Computed values

Compound	Space group	System	Functional	Remark	NQCC of ¹¹⁵In [MHz]	Integrated spin magnetization in the atom's Voronoi volume [electrons]
bixbyite indium(III) oxide	-	Zn(In), charge +1, spin 1, on the In site with 6 O at a mean 2.19 Å, about C2 symmetry, nucleus: In with 6 O at 2.11 to 2.25 Å, 4.36 Å from the atom with the most spin, mean of 2 alike	r2SCAN on HSE06 geometries	a lower, rearranged state exists	-135	0.000
InGaZnO4 (IGZO)	#10	nearest-neighbor Va(O)–N(O) pair, Ga and Zn ordered in rows, charge 0, spin 1/2, on the O site with 2 Ga and 2 Zn at a mean 1.99 Å and the O site with 2 Ga and 2 Zn at a mean 2.03 Å, about C1 symmetry, nucleus: In with 6 O at 2.16 to 2.24 Å, 4.85 Å from the atom with the most spin	PBEsol on HSE06 geometries	this charge is never the stable one	181	0.003